Simulation summary

Task: estimate the HSE06 on r²SCAN geometries result for an O atom (bonded to 1 In and 2 Zn; 3.99 Å from the defect) at interstitial H (charge -1; as H on metal; nearest metals Ga at 1.6 Å, Ga at 3.3 Å, Zn at 3.5 Å, Zn at 3.5 Å and Ga at 3.6 Å) in reduced-density amorphous InGaZnO$_{4}$ (ρ = 4.75 g cm⁻³) (remark: such values missed their lab check; a learned potential made the glass; usually not the lowest form at this charge; includes a lasting rearrangement of the glass).
Answer: oxygen-17 quadrupolar coupling C_Q 4.46 MHz